DFT results

tetragonal OsCuAl (P4/nmm, tetragonal)
functional: hybrid DFT (HSE06)
elastic constant C33: 211.9 GPa
elastic constant C44: 127.9 GPa
Poisson's ratio (Hill average): 0.266
longitudinal speed of sound in a polycrystal: 5.326 km/s
transverse speed of sound in a polycrystal: 3.009 km/s
elastic Debye temperature: 421.4 K

hexagonal ScZrSnC (P6_3mc, hexagonal)
functional: DFT (PBEsol)
elastic constant C33: 222.5 GPa
elastic constant C44: 75.21 GPa
Poisson's ratio (Hill average): 0.220
longitudinal speed of sound in a polycrystal: 6.025 km/s
transverse speed of sound in a polycrystal: 3.610 km/s
elastic Debye temperature: 456.8 K

YCuIn5 (P4/mmm)
functional: DFT (PBEsol)
elastic constant C33: 91.34 GPa
elastic constant C44: 17.45 GPa
Poisson's ratio (Hill average): 0.353
longitudinal speed of sound in a polycrystal: 3.506 km/s
transverse speed of sound in a polycrystal: 1.673 km/s
elastic Debye temperature: 198.4 K

MgGa2S4 (P-42m)
functional: DFT (PBEsol)
elastic constant C33: 61.48 GPa
elastic constant C44: 25.81 GPa
Poisson's ratio (Hill average): 0.293
longitudinal speed of sound in a polycrystal: 4.946 km/s
transverse speed of sound in a polycrystal: 2.679 km/s
elastic Debye temperature: 319.9 K

hexagonal Ti4C2SbP (P-6m2, hexagonal)
functional: DFT (PBEsol)
elastic constant C33: 312.7 GPa
elastic constant C44: 131.2 GPa
Poisson's ratio (Hill average): 0.258
longitudinal speed of sound in a polycrystal: 7.266 km/s
transverse speed of sound in a polycrystal: 4.153 km/s
elastic Debye temperature: 578.9 K

trigonal Cd2LaS3 (P-3m1, trigonal)
functional: hybrid DFT (HSE06)
elastic constant C33: 113.6 GPa
elastic constant C44: 26.90 GPa
Poisson's ratio (Hill average): 0.308
longitudinal speed of sound in a polycrystal: 3.965 km/s
transverse speed of sound in a polycrystal: 2.087 km/s
elastic Debye temperature: 246.7 K

Cd2GeSiAs4 (I-4)
functional: DFT (PBEsol)
elastic constant C33: 82.97 GPa
elastic constant C44: 41.45 GPa
Poisson's ratio (Hill average): 0.293
longitudinal speed of sound in a polycrystal: 4.424 km/s
transverse speed of sound in a polycrystal: 2.392 km/s
elastic Debye temperature: 274.4 K

rhombohedral Nb2NiAl3 (R-3m, rhombohedral)
functional: hybrid DFT (HSE06)
elastic constant C33: 345.3 GPa
elastic constant C44: 116.3 GPa
Poisson's ratio (Hill average): 0.216
longitudinal speed of sound in a polycrystal: 7.346 km/s
transverse speed of sound in a polycrystal: 4.420 km/s
elastic Debye temperature: 593.6 K

rhombohedral WTe3Se8 (R-3m, rhombohedral)
functional: rVV10
elastic constant C33: 36.89 GPa
elastic constant C44: 5.73 GPa
highest zone-centre vibration of the computed cell: 195.0 cm⁻¹
Poisson's ratio (Hill average): 0.319

Ag3Te2 (P-3m1)
functional: DFT (PBEsol)
elastic constant C33: 96.52 GPa
elastic constant C44: 27.80 GPa
Drude plasma energy (mean over directions): 4.082 eV
Drude plasma energy (in the basal plane): 4.382 eV
Drude plasma energy (along c): 3.405 eV
resistivity times mean free path, ρλ (mean over directions): 20.97 10⁻¹⁶ Ω m²

Sc2TiZnC (P4/mmm)
functional: DFT (PBEsol)
elastic constant C33: 274.0 GPa
elastic constant C44: 82.07 GPa
Poisson's ratio (Hill average): 0.200
longitudinal speed of sound in a polycrystal: 7.314 km/s
transverse speed of sound in a polycrystal: 4.480 km/s
elastic Debye temperature: 580.3 K

Mg3Y2Hf (P4/mmm)
functional: DFT (r2SCAN)
elastic constant C33: 63.90 GPa
elastic constant C44: 59.72 GPa
Poisson's ratio (Hill average): 0.260

Al2CS (I-42d)
functional: DFT (r2SCAN)
elastic constant C33: 183.6 GPa
elastic constant C44: 104.9 GPa
Poisson's ratio (Hill average): 0.244
longitudinal speed of sound in a polycrystal: 9.099 km/s
transverse speed of sound in a polycrystal: 5.296 km/s
elastic Debye temperature: 706.6 K

rhombohedral MgGeSe3 (R-3, rhombohedral)
functional: DFT (PBEsol)
elastic constant C33: 88.53 GPa
elastic constant C44: 17.61 GPa
Poisson's ratio (Hill average): 0.344
longitudinal speed of sound in a polycrystal: 4.244 km/s
transverse speed of sound in a polycrystal: 2.071 km/s
elastic Debye temperature: 246.3 K

hexagonal KLaO2 (P6_3/mmc, hexagonal)
functional: PBE0
elastic constant C33: 103.6 GPa
elastic constant C44: 16.15 GPa
Poisson's ratio (Hill average): 0.295
longitudinal speed of sound in a polycrystal: 4.945 km/s
transverse speed of sound in a polycrystal: 2.666 km/s
elastic Debye temperature: 334.0 K

tetragonal GeSiS4 (I-4, tetragonal)
functional: DFT (LDA)
elastic constant C33: 52.23 GPa
elastic constant C44: 34.38 GPa
Poisson's ratio (Hill average): 0.241
longitudinal speed of sound in a polycrystal: 4.154 km/s
transverse speed of sound in a polycrystal: 2.425 km/s
elastic Debye temperature: 288.4 K

trigonal HfZr3Se6Te2 (P3m1, trigonal)
functional: rVV10
elastic constant C33: 43.79 GPa
elastic constant C44: 11.32 GPa
Poisson's ratio (Hill average): 0.242

trigonal CsNaCd2Sb2 (P-3m1, trigonal)
functional: DFT (PBEsol)
elastic constant C33: 29.00 GPa
elastic constant C44: 13.55 GPa
Poisson's ratio (Hill average): 0.251
longitudinal speed of sound in a polycrystal: 2.941 km/s
transverse speed of sound in a polycrystal: 1.697 km/s
elastic Debye temperature: 177.6 K

CdZnIn4O8 (R3m)
functional: DFT (PBEsol)
elastic constant C33: 204.7 GPa
elastic constant C44: 36.01 GPa
Poisson's ratio (Hill average): 0.364
longitudinal speed of sound in a polycrystal: 5.465 km/s
transverse speed of sound in a polycrystal: 2.530 km/s
elastic Debye temperature: 358.8 K

trigonal Pd2Tl3 (P-3m1, trigonal)
functional: HSE03
elastic constant C33: 131.8 GPa
elastic constant C44: 21.73 GPa
Poisson's ratio (Hill average): 0.357
longitudinal speed of sound in a polycrystal: 2.815 km/s
transverse speed of sound in a polycrystal: 1.329 km/s
elastic Debye temperature: 158.0 K

Hf2ZrPbSe8 (P3m1)
functional: rVV10
elastic constant C33: 38.68 GPa
elastic constant C44: 5.65 GPa
Poisson's ratio (Hill average): 0.298

trigonal HfTi2GeC4 (P3m1, trigonal)
functional: DFT (PBEsol)
elastic constant C33: 192.3 GPa
elastic constant C44: 51.56 GPa
Poisson's ratio (Hill average): 0.348
longitudinal speed of sound in a polycrystal: 6.180 km/s
transverse speed of sound in a polycrystal: 2.981 km/s
elastic Debye temperature: 422.0 K

ZrAg5O3 (P31m)
functional: DFT (r2SCAN)
elastic constant C33: 151.7 GPa
elastic constant C44: 5.25 GPa
Poisson's ratio (Hill average): 0.435

tetragonal SrPdAuSi2 (I-4m2, tetragonal)
functional: vdW-DF2
elastic constant C33: 117.1 GPa
elastic constant C44: 34.48 GPa
Poisson's ratio (Hill average): 0.328
longitudinal speed of sound in a polycrystal: 3.869 km/s
transverse speed of sound in a polycrystal: 1.958 km/s
elastic Debye temperature: 235.8 K

tetragonal Ag3Cu (P4/mmm, tetragonal)
functional: DFT (PBEsol)
elastic constant C33: 144.9 GPa
elastic constant C44: 58.28 GPa
Poisson's ratio (Hill average): 0.363
longitudinal speed of sound in a polycrystal: 4.122 km/s
transverse speed of sound in a polycrystal: 1.912 km/s
elastic Debye temperature: 258.0 K

tetragonal CaGaP (P4/nmm, tetragonal)
functional: DFT (PBEsol)
elastic constant C33: 113.9 GPa
elastic constant C44: 17.81 GPa
Poisson's ratio (Hill average): 0.243
longitudinal speed of sound in a polycrystal: 4.924 km/s
transverse speed of sound in a polycrystal: 2.868 km/s
elastic Debye temperature: 335.6 K

tetragonal strontium disulfide (I4/mcm, tetragonal)
functional: DFT (PBEsol)
elastic constant C33: 94.30 GPa
elastic constant C44: 29.59 GPa
Poisson's ratio (Hill average): 0.260
longitudinal speed of sound in a polycrystal: 5.130 km/s
transverse speed of sound in a polycrystal: 2.920 km/s
elastic Debye temperature: 339.1 K

Sc4AuGa3 (P4/mmm)
functional: DFT (PBEsol)
elastic constant C33: 106.8 GPa
elastic constant C44: 64.93 GPa
Poisson's ratio (Hill average): 0.342
longitudinal speed of sound in a polycrystal: 4.539 km/s
transverse speed of sound in a polycrystal: 2.227 km/s
elastic Debye temperature: 281.4 K

tetragonal CaNiBN (P4/nmm, tetragonal)
functional: DFT (r2SCAN)
elastic constant C33: 233.9 GPa
elastic constant C44: 76.84 GPa
Poisson's ratio (Hill average): 0.259
longitudinal speed of sound in a polycrystal: 7.445 km/s
transverse speed of sound in a polycrystal: 4.244 km/s
elastic Debye temperature: 618.3 K

hexagonal ScRuGa (P-62m, hexagonal)
functional: DFT (PBEsol)
elastic constant C33: 208.2 GPa
elastic constant C44: 65.96 GPa
Poisson's ratio (Hill average): 0.324
longitudinal speed of sound in a polycrystal: 5.542 km/s
transverse speed of sound in a polycrystal: 2.829 km/s
elastic Debye temperature: 375.6 K

tetragonal SrNiZnAl2 (I4mm, tetragonal)
functional: hybrid DFT (HSE06)
elastic constant C33: 92.32 GPa
elastic constant C44: 39.00 GPa
Poisson's ratio (Hill average): 0.293
longitudinal speed of sound in a polycrystal: 4.803 km/s
transverse speed of sound in a polycrystal: 2.600 km/s
elastic Debye temperature: 320.4 K

trigonal CrHfAs2 (P-3m1, trigonal)
functional: DFT (PBEsol)
elastic constant C33: 198.3 GPa
elastic constant C44: 123.9 GPa
largest spin moment on one atom: 2.568 μB
Poisson's ratio (Hill average): 0.256
longitudinal speed of sound in a polycrystal: 4.922 km/s
transverse speed of sound in a polycrystal: 2.818 km/s